First-principles data

Y5GaSe4 (space group I4/m), neutral V_Y | DFT (r2SCAN) | M_tot(with vacancy) − M_tot(pristine): 0.00 Bohr magnetons
Gd3FeO6 (space group Cmc21), neutral V_Fe | r²SCAN+U | M_tot(with vacancy) − M_tot(pristine): 6 Bohr magnetons
PtIn6Ga2O8 (space group Fm-3m), neutral V_O | DFT (r2SCAN) | M_tot(with vacancy) − M_tot(pristine): 0.00 Bohr magnetons
α-NiMoO4, neutral V_O | DFT (r2SCAN) | M_tot(with vacancy) − M_tot(pristine): 0.00 Bohr magnetons
Ba3(BO3)As (space group P63/mmc), neutral V_Ba | r²SCAN+rVV10 | M_tot(with vacancy) − M_tot(pristine): 0.99 Bohr magnetons
ZrGe2O6 (space group C2/c), neutral V_O | DFT (r2SCAN) | M_tot(with vacancy) − M_tot(pristine): 0.00 Bohr magnetons
Ti4CN3 (space group R-3m), neutral N vacancy | DFT (r2SCAN) | M_tot(with vacancy) − M_tot(pristine): 0.00 Bohr magnetons
Zn5Se4S (space group I-4), neutral V_Zn | r²SCAN+rVV10 | M_tot(with vacancy) − M_tot(pristine): 0.86 Bohr magnetons
PbTi2O6 (space group C2/m), neutral O vacancy | DFT (r2SCAN) | M_tot(with vacancy) − M_tot(pristine): 0.00 Bohr magnetons
Ag2SiSeS2 (space group Imm2), neutral Ag vacancy | r²SCAN+rVV10 | M_tot(with vacancy) − M_tot(pristine): 0.00 Bohr magnetons
ScPdGa (space group Pnma), neutral V_Ga | DFT (r2SCAN) | M_tot(with vacancy) − M_tot(pristine): 0.00 Bohr magnetons
Ho4GeSi3 (space group Pmm2), neutral Si vacancy | DFT (r2SCAN) (remark: 4f moments left out) | M_tot(with vacancy) − M_tot(pristine): 0.00 Bohr magnetons
Na2Cu2ThSe4 (space group C2/m), neutral V_Cu | DFT (r2SCAN) | M_tot(with vacancy) − M_tot(pristine): 0.00 Bohr magnetons
FeCoPd6 (space group P4/mmm), neutral Fe vacancy | DFT (r2SCAN) | M_tot(with vacancy) − M_tot(pristine): -3.32 Bohr magnetons
CsSmO2 (space group P63/mmc), neutral V_O | DFT (r2SCAN) (remark: 4f moments left out) | M_tot(with vacancy) − M_tot(pristine): 0.74 Bohr magnetons
Ti2TaGe2 (space group P4/mbm), neutral V_Ti | DFT (r2SCAN) | M_tot(with vacancy) − M_tot(pristine): 0.00 Bohr magnetons
In4Sn3O12 (space group P-1), neutral V_In | DFT (r2SCAN) | M_tot(with vacancy) − M_tot(pristine): 1 Bohr magnetons
PrTa2N4 (space group Cmcm), neutral V_N | DFT (r2SCAN) (remark: 4f moments left out) | M_tot(with vacancy) − M_tot(pristine): 0.00 Bohr magnetons
Mg4Nb2O9 (space group P-3c1), neutral O vacancy | DFT (r2SCAN) | M_tot(with vacancy) − M_tot(pristine): 0.00 Bohr magnetons
Ba3Sc2WO9 (space group P-3m1), neutral V_O | DFT (r2SCAN) | M_tot(with vacancy) − M_tot(pristine): 0.23 Bohr magnetons
YTa3O9 (space group P21/m), neutral V_Ta | DFT (r2SCAN) | M_tot(with vacancy) − M_tot(pristine): 1 Bohr magnetons
Ca3MoO6 (space group R-3), neutral V_O | DFT (r2SCAN) | M_tot(with vacancy) − M_tot(pristine): 2 Bohr magnetons
tetragonal spinel CuCr2O4, neutral V_Cr | DFT (r2SCAN) | M_tot(with vacancy) − M_tot(pristine): 4 Bohr magnetons
RbHgSbSe3 (space group P21/c), neutral V_Se | r²SCAN+rVV10 | M_tot(with vacancy) − M_tot(pristine): 0.00 Bohr magnetons